First-principles data

crystal, space group, case, functional, remark, surface energy [J/m2]
tetragonal Bi4NbBa4, P4_2/nmc, (210) surface, r2SCAN+rVV10, -, 0.49
Ag2HgSiSeS3, Cm, (010) surface, r2SCAN meta-GGA, -, 0.34
rhombohedral CuPt7Lu6, R-3, (3-1-21) surface, r2SCAN meta-GGA, -, 1.45
tetragonal Cu3B2O6, I-4, (211) surface, r2SCAN+U+rVV10, may be polar, 1.08